| compound | space group | case | method | remark | ω$_{max}$(Γ) [cm-1] |
|---|---|---|---|---|---|
| Zn$_{4}$MgS$_{5}$ | I-4m2, No. 119 | - | PET-MAD-S 1.6 (machine-learned potential) | without LO-TO splitting | 405 |
| Rb$_{4}$HClBr$_{2}$ | P2/m, No. 10 | -2% axial strain in the [001] direction | GGA-PBEsol | without LO-TO splitting | 453 |
| LaInO3 | P63/mmc | - | GGA-PBEsol | without LO-TO splitting | 619 |
| CoCa$_{4}$ | Pm-3m, No. 221 | - | PET-OMat-S (machine-learned potential) | without LO-TO splitting | 203 |